First-principles data

When CoGe2 (space group P42/mnm) is calculated with DFT (PBEsol), the electronic DOS in a window of about ±0.2 eV centered on the Fermi energy is 0.491 states/eV per atom. We ran vdW-DF-C09 on MoCr3Al2C2 (space group P3m1) (+1% biaxial strain in the (10-10) plane) and found that its electronic DOS in a window of about ±0.2 eV centered on the Fermi energy is 0.781 states/eV per atom. We ran N12 on MoMnNi6 (space group P-6m2) and found that its electronic DOS in a window of about ±0.2 eV centered on the Fermi energy is 0.952 states/eV per atom, its degree of spin polarisation around E$_{F}$ is 15.17 % and its maximum site-projected spin moment is 3.294 μ_B. We ran DFT (PBEsol) on Co$_{3}$SiTe$_{4}$ (space group I-42m, No. 121) and found that its electronic DOS in a window of about ±0.2 eV centered on the Fermi energy is 1.079 states/eV per atom. We ran OFR2 on Co$_{4}$PtFe (space group Pmm2, No. 25) and found that its electronic DOS in a window of about ±0.2 eV centered on the Fermi energy is 0.882 states/eV per atom, its degree of spin polarisation around E$_{F}$ is -64.64 % and its maximum site-projected spin moment is 2.754 μ_B. When TaZn$_{2}$ (space group Fd-3m, No. 227) is calculated with LDA (VWN), the electronic DOS in a window of about ±0.2 eV centered on the Fermi energy is 0.405 states/eV per atom. When CsCl-type PdAl (+1.6% biaxial (001) strain at constant perpendicular cell length) is calculated with DFT-LDA, the electronic DOS in a window of about ±0.2 eV centered on the Fermi energy is 0.317 states/eV per atom, the avg. Fermi velocity v$_{F}$ is 10.47 10⁵ m/s, the strain energy per atom is 7.685 meV atom⁻¹ and the ⟨σ$_{∥}$⟩ (tension positive) is 5.504 GPa. When NiSe2 (space group P-3m1) is calculated with HSE06 hybrid DFT, the electronic DOS in a window of about ±0.2 eV centered on the Fermi energy is 0.356 states/eV per atom and the avg. Fermi velocity v$_{F}$ is 5.026 10⁵ m/s. When ZnSiSe (space group P3m1, No. 156) (in the unit cell of ZnGeSe) is calculated with DFT (PBEsol), the electronic DOS in a window of about ±0.2 eV centered on the Fermi energy is 0.324 states/eV per atom and the avg. Fermi velocity v$_{F}$ is 8.241 10⁵ m/s. When ZrTiVTe$_{6}$ (space group Cm, No. 8) is calculated with rVV10 (remark: not the ground state), the electronic DOS in a window of about ±0.2 eV centered on the Fermi energy is 0.614 states/eV per atom, the degree of spin polarisation around E$_{F}$ is 53.80 % and the maximum site-projected spin moment is 1.565 μ_B. When TaPCl (space group Cm, No. 8) ((001) biaxial strain, ε = -2%) is calculated with DFT-LDA, the electronic DOS in a window of about ±0.2 eV centered on the Fermi energy is 0.373 states/eV per atom. We ran vdW-DF-cx on HfNiSi$_{3}$ (space group P2/m, No. 10) ((100) biaxial strain, ε = -1.6%) and found that its electronic DOS in a window of about ±0.2 eV centered on the Fermi energy is 0.182 states/eV per atom. When Ti$_{2}$MoGe$_{2}$Si$_{4}$ (space group C222, No. 21) ((100) biaxial strain, ε = -1.5%) is calculated with DFT (PBEsol), the electronic DOS in a window of about ±0.2 eV centered on the Fermi energy is 0.285 states/eV per atom, the strain energy per atom is 8.836 meV atom⁻¹ and the ⟨σ$_{∥}$⟩ (tension positive) is -6.861 GPa. When FeCo$_{3}$Zn$_{4}$ (space group P4/mmm, No. 123) (in the unit cell of FeCo$_{3}$Al$_{4}$) is calculated with DFT (PBEsol), the electronic DOS in a window of about ±0.2 eV centered on the Fermi energy is 1.115 states/eV per atom, the degree of spin polarisation around E$_{F}$ is -72.16 % and the maximum site-projected spin moment is 2.229 μ_B. We ran r2SCAN meta-GGA on Ti$_{2}$W$_{7}$ (space group P-3m1, No. 164) (under uniaxial strain of +1.2% in the [1-100] direction) and found that its electronic DOS in a window of about ±0.2 eV centered on the Fermi energy is 0.702 states/eV per atom, its strain energy per atom is 1.342 meV atom⁻¹ and its tension-positive uniaxial stress is 2.462 GPa. We ran WC on AlAs$_{2}$GaN$_{4}$ (space group I-4, No. 82) (in the unit cell of AlIn$_{2}$GaN$_{4}$) and found that its electronic DOS in a window of about ±0.2 eV centered on the Fermi energy is 0.243 states/eV per atom.